Simulation summary

## MnP-type PtSi, biaxially strained by -2.4% in the (001) plane
r2SCAN results
electronic density of states near the Fermi level (within about 0.2 eV): 0.243 states/eV per atom
E(ε) − E(0): 16.38 meV atom⁻¹
mean biaxial stress (tension positive): -7.282 GPa

## Mn-Fe-Co-Ni compound MnFeCo3Ni3 in No. 166, biaxially strained by -1.5% in the (0001) plane
PBEsol results
electronic density of states near the Fermi level (within about 0.2 eV): 1.159 states/eV per atom
degree of spin polarisation around E_F: -7.70 %
maximum local spin moment: 2.666 μ_B
mean biaxial stress (tension positive): -8.150 GPa